Task: estimate the PBEsol result for FePtCu (Imm2, No. 44) (spin spiral, turn angle 120°).
Answer: electronic density of states near the Fermi level (within about 0.4 eV) 0.917 states/eV per atom, largest local spin magnetic moment μ_spin 2.818 Bohr magnetons and energy relative to the FM-initialized state 169.2 meV per Fe atom